First-principles data

formula, space group, functional, remark, softest optical mode frequency at q = 0 (negative if unstable) [cm⁻¹]
tetragonal NiFe2Mn, P4/mmm, LDA, doubtful, 171.3
tetragonal Ti4ZrN5, I4/m, PET-OMat-S (machine-learned potential), -, 166.4
orthorhombic In3PSb2, Imm2, PBEsol, -, 34.44
rhombohedral BiSbSeTe2, R3m, PET-OMAD-S+D3(BJ) (machine-learned potential), -, 49.36
tetragonal CoMnTi2, P4/mmm, PBEsol, -, 146.6
monoclinic SnHfS2Se2, Pm, LDA, -, 50.93
orthorhombic boron nitride, Fmm2, rev-vdW-DF2, -, 743.2
trigonal TiSi3C4, P3m1, PBE, -, 111.7
orthorhombic NiCoGeSi, Pmc21, MACE-MPA-0 (machine-learned potential), -, 130.4
tetragonal Al2PtCo, P4/mmm, PBE, -, 118.3
tetragonal TlNiFeS2, I-4m2, SevenNet-0 (machine-learned potential), not the ground state, 13.45
hexagonal GaInSc4, P-6m2, PBE, -, 78.88